According to r2SCAN+rVV10//rev-vdW-DF2, the reaction NiI* → Ni* + I* on Ni/Si-terminated NiSi(111) (remark: this method puts whole depositions too far uphill) has a reaction energy (each species adsorbed separately) of 0.12 eV.
At the G0W0 from r2SCAN + r2SCAN relaxation energies level, sodium substituting for silicon in alpha-trisilicon tetranitride (on the 6c site with 4 N neighbours at a mean 1.74 Å) (remark: an unsure finite-size correction; the host's gap may be too narrow; not converged with the cell's size; not checked against measurements) shows a transition level above valence band (-2/-3) of 3.44 eV.
At the r2SCAN+rVV10//rev-vdW-DF2 level, TiCp(NH)Cl2 adsorbed on N/Ti-terminated TiN(100) (remark: the same calculation in rev-vdW-DF2 missed its lab check; some starts fell apart, so it may be short-lived) shows a formation energy (against Ti(s), CH4(g), HCl(g), NH3(g) and H2(g)) of 0.06 eV.
At the transition-state theory on CCSD(T)//PBE0-D3(BJ) level, the gas-phase reaction HfCp(NMe2)3 + H2O → Hf(NMe2)3(OH) + CpH (remark: not checked against measurements; the barrier from the reactants' complex may be much higher) shows a log10 of the rate per molecule in s⁻¹ under 100 Pa of the co-reactant (200 °C) of -6.1, a log10 of the rate per molecule in s⁻¹ under 100 Pa of the co-reactant (300 °C) of -4.7 and a log10 of the rate per molecule in s⁻¹ under 100 Pa of the co-reactant (400 °C) of -3.6.